Simulation summary

HSE06 gives monoclinic F6In2Ti (C2/m) a theoretical widest band gap in the vicinity of the Fermi level of 2.216 eV and a theoretical highest occupied to lowest unoccupied eigenvalue gap of 2.216 eV.
PBEsol gives the (110) cubic FeIrRhSc surface (F-43m) (6.5 Å thick) a theoretical E_gap of 0.00 eV.
r²SCAN predicts that Ni substituting for Nb in fergusonite LaNbO4 (C2/c) (1 in 4) has an a-axis lattice constant of 7.599 Å, a lattice constant b of 11.72 Å, a c-axis length of 5.370 Å, a ⟨d⟩ from the doped site to its 4 NNs of 1.779 Å and a volumetric strain based on volume per atom of 0.751 %.
SCAN+rVV10 gives a neutral P vacancy (site 5 of 5) in In6P5As (Pm) (24-atom cell, from the pure elements) (remark: doubtful: it includes the strain energy of another functional's geometry) a ΔEf of 2.69 eV.